First-principles data

Crystal  Case  Theory  Remark  Result
amorphous Ga-Zn oxide (Ga:Zn = 1:1)  nearest metal to an H on metal at an O vacancy holding one H (charge -1; with two electrons trapped on metals)  HSE06 ΔSCF on r2SCAN geometries  not checked against measurements; a learned potential made the glass; without the cell's charged background, about 0.2 eV higher per unit of positive charge; some sites may ionize in a larger cell; some sites aren't minima in HSE06; some sites include a lasting rearrangement of the glass  Zn 2p binding energy minus its mean value in the defect-free film (averaged over 11 Zn sites) -0.05 eV; Zn 2p XPS binding-energy shift from the element's average in the defect-free film (lowest of 11 sites occupied by Zn) -0.49 eV; Zn 2p chemical shift with respect to the average Zn 2p binding energy in the defect-free film, highest of 11 sites where that atom is zinc 0.53 eV
zinc blende gallium arsenide  complex of an interstitial Li atom and Zn on the Ga site (Li<sub>i</sub>–Zn<sub>Ga</sub>), charge 0, atom: Zn with 4 As at 2.43 to 2.50 Å and 1 Li at 2.79 Å, part of the defect  HSE06 ΔSCF on r2SCAN geometries  such values missed their lab check, which had only other elements; one k-point can split like atoms by about 0.3 eV  Zn 2p core-level binding energy shift relative to substitutional Zn on the Ga site in charge state -1 0.37 eV
amorphous oxide with a metal composition of In:Ga:Zn = 1:3:6  Zn atom (neighbours O at 1.83, 1.88 and 1.89 Å; nearest metal Zn at 2.99 Å; 2.62 Å from the defect) at an O vacancy (charge +2; the missing O was bonded to 4 Zn; nearest metals Zn at 2.1 Å, Zn at 2.6 Å, Zn at 2.8 Å, Zn at 2.9 Å and Ga at 3.5 Å)  r2SCAN ΔSCF  not checked against measurements; a learned potential made the glass; without the cell's charged background, about 0.2 eV higher per unit of positive charge  Zn 2p chemical shift in binding energy, referenced to the average of all Zn sites in the defect-free film 0.74 eV
amorphous In-Ga-Zn oxide (In:Ga:Zn = 2:1:1)  Zn atom (neighbours O at 1.96, 2.02, 2.03 and 2.29 Å; H at 1.84 Å; nearest metal Ga at 2.88 Å; 1.77 Å from the defect) at an O vacancy holding one H (charge +1; as H on metal; the missing O was bonded to 1 In, 2 Ga and 1 Zn; nearest metals Ga at 1.8 Å, Zn at 1.8 Å, In at 2.2 Å, Ga at 2.9 Å and In at 3.7 Å)  HSE06 ΔSCF on r2SCAN geometries  not checked against measurements; a learned potential made the glass; without the cell's charged background, about 0.2 eV higher per unit of positive charge  Zn 2p chemical shift in binding energy, referenced to the average of all Zn sites in the defect-free film 0.44 eV
amorphous oxide with a metal composition of In:Ga:Zn = 3:1:2  Zn atom (neighbours O at 1.95, 1.96 and 2.03 Å; H at 1.63 Å; nearest metal Ga at 2.90 Å; 1.63 Å from the defect) at an O vacancy holding one H (charge -1; as H on metal; the missing O was bonded to 1 In and 2 Zn; nearest metals Zn at 1.8 Å, Zn at 2.0 Å, In at 2.1 Å, In at 3.3 Å and Ga at 3.4 Å)  HSE06 ΔSCF on r2SCAN geometries  not checked against measurements; a learned potential made the glass; it may ionize in a larger cell; metals trap two of the electrons, and in HSE06 such forms are almost never as stable as charge +1; without the cell's charged background, about 0.2 eV higher per unit of positive charge  Zn 2p chemical shift in binding energy, referenced to the average of all Zn sites in the defect-free film 0.45 eV
In-Zn-O in the amorphous phase (In:Zn at. ratio 2:1)  Zn atom (neighbours O at 1.92, 1.94, 1.96 and 2.09 Å; nearest metal Zn at 2.97 Å; 2.47 Å from the defect) at interstitial H (charge +1; as a hydroxyl; nearest metals Zn at 2.4 Å, Zn at 2.5 Å, Zn at 2.5 Å, In at 2.8 Å and Zn at 2.9 Å)  r2SCAN ΔSCF  not checked against measurements; a learned potential made the glass; without the cell's charged background, about 0.2 eV higher per unit of positive charge  Zn 2p chemical shift in binding energy, referenced to the average of all Zn sites in the defect-free film 0.25 eV
amorphous oxide with a metal composition of In:Ga:Zn = 2:1:2  Zn atom (with a share of the trapped electrons; neighbours O at 1.94, 2.04 and 2.06 Å; nearest metal Zn at 2.44 Å; 4.71 Å from the defect) at interstitial H (charge -1; as a hydroxyl; nearest metals Zn at 2.6 Å, In at 2.6 Å, In at 2.9 Å, In at 2.9 Å and In at 3.0 Å)  LAK ΔSCF on r2SCAN geometries  not checked against measurements; a learned potential made the glass; it may ionize in a larger cell; metals trap two of the electrons, and in HSE06 such forms are almost never as stable as charge +1; without the cell's charged background, about 0.2 eV higher per unit of positive charge  Zn 2p chemical shift in binding energy, referenced to the average of all Zn sites in the defect-free film -0.64 eV
amorphous oxide with a metal composition of In:Ga:Zn = 2:3:1  Zn atom (neighbours O at 1.88, 1.92, 1.96 and 2.13 Å; nearest metal In at 3.03 Å), quenched sample no. 4, free of defects  HSE06 ΔSCF on r2SCAN geometries  not checked against measurements; a learned potential made the glass  Zn 2p chemical shift in binding energy, referenced to the average of all Zn sites in the defect-free film 0.12 eV